DFT results

Ti2SnBa3O9 in No. 123, at 15 GPa / rigid-ion Morse (force field) / atomic volume: 12 Å³/atom
Cs2Sb2Co2O7 in No. 12 / PBE+U / net magnetic moment μ: 0.0 μB/atom